| Formula | Case | Theory | Remark | Disproportionation energy U_eff for 2 D^q → D^(q+1) + D^(q−1), q = 0 [eV] | Disproportionation energy U_eff for 2 D^q → D^(q+1) + D^(q−1), q = -1 [eV] |
|---|---|---|---|---|---|
| C_Si substitutional defect near the SiO2-on-4H-SiC polar-face interfaces (model 3) | 4H-SiC (0001) (Si face) against SiO2, interface 1, 0.8 Å deep on the 4H-SiC side, C_3O_1 site | r2SCAN meta-GGA | one site in one model; the same calculation in HSE06 missed its lab check | 2.12 | 0.83 |